Simulation summary

ωB97M-V//r2SCAN+rVV10 run on trisilylamine adsorbed on α-quartz SiO2(0001) with 9.7 geminal silanols per nm², molecularly adsorbed at 0.70 per nm² (remark: the same calculation in r2SCAN+rVV10 missed its lab check) finished: adsorption energy (negative if bound) = -0.54 eV